{"formula": "BrNbSe", "sg": "No. 160", "xc": "r²SCAN+rVV10", "heat of formation [eV atom⁻¹]": -1.09}
{"formula": "AuFHg2Te2", "sg": "No. 2", "xc": "r²SCAN+D4", "heat of formation [eV atom⁻¹]": -0.54}
{"formula": "Au2GdIn", "sg": "No. 225", "xc": "DFT (r2SCAN)", "heat of formation [eV atom⁻¹]": -0.74}
{"formula": "Al8FeMn4", "sg": "No. 71", "case": "no spin", "xc": "DFT (r2SCAN)", "heat of formation [eV atom⁻¹]": -0.02}